Computed values

Nb2Se4Zn [C2/m] by r2SCAN → real part of the dielectric function at 633 nm 11, absorptive part ε_2 of the complex permittivity for 633 nm light 5.5
Pt3Ru [P4/mmm] by r2SCAN → real part of the dielectric function at 633 nm -27, absorptive part ε_2 of the complex permittivity for 633 nm light 27
Ga2NbNi3 [P4/mmm] by r2SCAN → real part of the dielectric function at 633 nm 0.34, absorptive part ε_2 of the complex permittivity for 633 nm light 11
CaGaGeRh3 [P-6m2] by r2SCAN → real part of the dielectric function at 633 nm -5.3, absorptive part ε_2 of the complex permittivity for 633 nm light 16
Pt6ScY [P4/mmm] by r2SCAN → real part of the dielectric function at 633 nm 22, absorptive part ε_2 of the complex permittivity for 633 nm light 24
Ag3La2Sn2 [C2/m] by r2SCAN → real part of the dielectric function at 633 nm 3.1, absorptive part ε_2 of the complex permittivity for 633 nm light 16
Cu2MnRh [P4/mmm] by r2SCAN → real part of the dielectric function at 633 nm -2.7, absorptive part ε_2 of the complex permittivity for 633 nm light 32
AuNbPtZn [P4mm] by r2SCAN → real part of the dielectric function at 633 nm -6.8, absorptive part ε_2 of the complex permittivity for 633 nm light 18